Computed values

LAK on r2SCAN geometries run on amorphous InGaZnO4 (cooled at 270 K/ps), O atom (bonded to 2 In and 1 Zn at 1.87 to 2.10 Å), defect-free, quenched sample 4 (remark: such values missed their lab check; a learned potential made the glass) finished: NQCC C_Q for ¹⁷O = 3.32 MHz